DFT results

At the r²SCAN level, CuPtMg$_2$ (Pmmm) shows a lightness (L*) of 89, a redness (a*) of -1, a b* of 6 and a CIELAB chroma C* of 6.
At the r²SCAN level, Ac$_2$H$_5$ (I4$_1$/amd) shows a lightness (L*) of 56, a redness (a*) of 3, a b* of 17 and a CIELAB chroma C* of 17.
According to r²SCAN, RhNi$_3$Ca$_2$Sb$_4$ (P-4m2) has a lightness (L*) of 72, a redness (a*) of 6, a b* of 6 and a CIELAB chroma C* of 8.
According to r²SCAN, AlV$_8$Ta$_3$ (R3m) has a lightness (L*) of 82, a redness (a*) of -1, a b* of 0.00 and a CIELAB chroma C* of 1.
At the r²SCAN level, Pt$_2$GdSi$_2$ (P4/nmm) shows a lightness (L*) of 73, a redness (a*) of 1, a b* of 9 and a CIELAB chroma C* of 9.
At the r²SCAN level, Al$_{15}$Ga$_4$Zn (P4/mmm) shows a lightness (L*) of 96, a redness (a*) of 0.00, a b* of -1 and a CIELAB chroma C* of 1.
According to r²SCAN, AuInGa2 (R3m) has a lightness (L*) of 91, a redness (a*) of 1, a b* of 3 and a CIELAB chroma C* of 3.
According to r²SCAN, Sn$_2$Nb$_5$Ta (P-4m2) has a lightness (L*) of 79, a redness (a*) of 1, a b* of 2 and a CIELAB chroma C* of 2.
According to r²SCAN, Zn$_4$AgIrLa$_2$ (Amm2) has a lightness (L*) of 79, a redness (a*) of 0.00, a b* of 3 and a CIELAB chroma C* of 3.
At the r²SCAN level, In$_7$Rh$_4$Y$_3$ (C2/m) shows a lightness (L*) of 81, a redness (a*) of -2, a b* of 8 and a CIELAB chroma C* of 8.
At the r²SCAN level, CuPd$_6$Co$_2$ (P-6m2) shows a lightness (L*) of 84, a redness (a*) of 0.00, a b* of 2 and a CIELAB chroma C* of 2.
At the r²SCAN level, Ag$_3$Ti (P4/nmm) shows a lightness (L*) of 89, a redness (a*) of -1, a b* of 2 and a CIELAB chroma C* of 2.
According to r²SCAN, Au$_5$Ca$_6$Ge (Cmmm) has a lightness (L*) of 83, a redness (a*) of 3, a b* of 19 and a CIELAB chroma C* of 19.
According to r²SCAN, LaIr2SnSb (P4/nmm) has a lightness (L*) of 74, a redness (a*) of -2, a b* of 5 and a CIELAB chroma C* of 5.
According to r²SCAN, YPd5Al (P4/mmm) has a lightness (L*) of 78, a redness (a*) of -2, a b* of 0.00 and a CIELAB chroma C* of 2.
According to r²SCAN, ZnRh$_2$V (P4/mmm) has a lightness (L*) of 82, a redness (a*) of -1, a b* of 2 and a CIELAB chroma C* of 2.
According to r²SCAN, Ir$_6$CoCr (P4/mmm) has a lightness (L*) of 86, a redness (a*) of 1, a b* of -2 and a CIELAB chroma C* of 2.
According to r²SCAN, Sn$_2$In$_8$Mg (C2/m) has a lightness (L*) of 91, a redness (a*) of 0.00, a b* of 0.00 and a CIELAB chroma C* of 0.00.
According to r²SCAN, Ca2Ni6AlSi (R-3) has a lightness (L*) of 79, a redness (a*) of 0.00, a b* of 4 and a CIELAB chroma C* of 4.
At the r²SCAN level, Zn$_2$HfMg (P4/mmm) shows a lightness (L*) of 75, a redness (a*) of 2, a b* of -3 and a CIELAB chroma C* of 3.
At the r²SCAN level, SnV$_4$GeC$_2$ (P-6m2) shows a lightness (L*) of 76, a redness (a*) of 0.00, a b* of 5 and a CIELAB chroma C* of 5.
At the r²SCAN level, AgMg$_5$Y$_4$ (C2/m) shows a lightness (L*) of 78, a redness (a*) of 1, a b* of 1 and a CIELAB chroma C* of 2.
According to r²SCAN, CaIrGa3Al (Pmma) has a lightness (L*) of 80, a redness (a*) of -1, a b* of -2 and a CIELAB chroma C* of 2.
According to r²SCAN, InAu$_5$Pd$_2$Ca$_2$ (P4/mbm) has a lightness (L*) of 81, a redness (a*) of 5, a b* of 8 and a CIELAB chroma C* of 10.